HSE06-D3(BJ) on r2SCAN+rVV10 geometries gives one H2 molecule on a freestanding defect-free 1H-WS2 single layer (in a dissociated chemisorbed configuration) (remark: bonds of the sheet break open; one such state, which may not be the lowest) a calculated HOMO–LUMO gap at the Γ point in a periodic sheet of 81 atoms of 1.43 eV.